Simulation summary

## L12 Ni₃Si (111) on a tetragonal SrHBr (001) substrate
r2SCAN+rVV10 with HSE06 band edges results
remark: this method failed a lab check: a barrier's change between two metals on one substrate
ΦBn: 1.60 eV
ΦBp: 3.17 eV

## trigonal HfTe₂ (0001) on a cubic GeTe (110) substrate
r2SCAN+rVV10 with HSE06 band edges results
remark: this method failed a lab check: a barrier's change between two metals on one substrate
ΦBn: 0.32 eV
ΦBp: -0.04 eV

## GaN covered by a-Ta₀.₆Ga₀.₄O₂.₁
r2SCAN with hybrid band edges results
remark: a learned potential made the glass; this method failed a lab check: barrier for electrons
electron barrier height: 1.352 eV

## GdSi/SiGe (110) Schottky contact
r2SCAN with HSE06 band edges results
remark: 4f levels left out
ΦBn: 0.63 eV
ΦBp: 0.40 eV

## tellurium substitution for phosphorus at the TiN(001)/InP(001) interface, impurity sheet density 1.43×10¹⁴ cm⁻²
r2SCAN meta-GGA results
remark: the Fermi level reaches a band edge; a lone dopant may differ; an idealized interface; this method failed its lab check on Si and Ge
electron injection barrier at the contact: 0.30 eV
Schottky barrier height for holes: 0.73 eV

## C49-TiSi₂(021)/Si(110):As_Si, interface site, impurity sheet density 1.19×10¹⁴ cm⁻²
r2SCAN meta-GGA results
remark: an idealized interface; this method failed its lab check
electron injection barrier at the contact: 0.28 eV
Schottky barrier height for holes: 0.50 eV

## hexagonal Nb₂GaC (101̄0) on a rhombohedral BaGeF₆ (112̄0) substrate
r2SCAN+rVV10 with HSE06 band edges results
remark: this method failed a lab check: a barrier's change between two metals on one substrate
ΦBn: 1.33 eV
ΦBp: 7.22 eV

## TaIr/4H-SiC (0001̄) Schottky contact
r2SCAN with HSE06 band edges results
remark: this method failed its lab check
ΦBn: 0.93 eV
ΦBp: 2.21 eV

## Ti₅Si₃/AlN (101̄0) Schottky contact
r2SCAN with HSE06 band edges results
remark: this method failed its lab check
ΦBn: 1.97 eV
ΦBp: 3.64 eV

## GaN covered by a-Zr₀.₇Ta₀.₃O₂.₁₅
r2SCAN with hybrid band edges results
remark: a learned potential made the glass; this method failed a lab check: barrier for electrons
electron barrier height: 1.433 eV

## LaCu₂/AlGaN₂ (101̄0) Schottky contact
r2SCAN with HSE06 band edges results
remark: this method failed its lab check
ΦBn: 2.02 eV
ΦBp: 2.16 eV

## Ni₂Ga₃/3C-SiC (100) Schottky contact
r2SCAN with HSE06 band edges results
remark: this method failed its lab check
ΦBn: 0.60 eV
ΦBp: 1.62 eV